DFT results

Q: What does PET-OMat-S (machine-learned potential) give for CdHgSeTe in P3m1, #156?
A: The lowest optical phonon at the zone centre (negative if imaginary) is 27.72 cm⁻¹.